Computed values

compound	symmetry	method	modulus of elasticity in shear [GPa]	tensile modulus [GPa]
tetragonal Al2TeSe2	I4_1md, #109	DFT (r2SCAN)	19	46